Sb2Se2Te, sheet, two layers, parallel, Se over Te | PBE+D3(BJ) | binding energy of the two layers 0.424 J/m²